Computed values

half-Heusler YAuSn [F-43m] | PBEsol | G_Hill 44.65 GPa | E_VRH 115.1 GPa | elastic stiffness coefficient c11 144.4 GPa | elastic stiffness coefficient c12 64.51 GPa | elastic stiffness coefficient c44 48.09 GPa | Poisson's ratio (Voigt–Reuss–Hill average) 0.289
clausthalite (PbSe) | PBEsol | G_Hill 30.49 GPa | E_VRH 77.02 GPa | elastic stiffness coefficient c11 139.3 GPa | elastic stiffness coefficient c12 11.55 GPa | elastic stiffness coefficient c44 17.66 GPa; vs experiment: shear modulus 25.3 GPa (300 K, ultrasonic pulse-echo), Young's modulus 65.2 GPa (300 K, from measured sound speeds, ultrasonic pulse-echo), C11 117.8 GPa (cubic, single crystal, 298 K), C12 19 GPa (300 K), C44 16 GPa (cubic)
CsCl-type MgAu | PET-OMat-S (machine-learned potential) | G_Hill 32.49 GPa | E_VRH 85.94 GPa | elastic stiffness coefficient c11 104.8 GPa | elastic stiffness coefficient c12 68.62 GPa | elastic stiffness coefficient c44 48.05 GPa | Poisson's ratio (Voigt–Reuss–Hill average) 0.323
Pb3Ag3AsP2 [P-6] | PET-OMAD-S (machine-learned potential) | G_Hill 20.05 GPa | E_VRH 54.98 GPa | elastic stiffness coefficient c11 91.59 GPa | elastic stiffness coefficient c12 61.04 GPa | elastic stiffness coefficient c13 60.52 GPa | elastic stiffness coefficient c33 91.87 GPa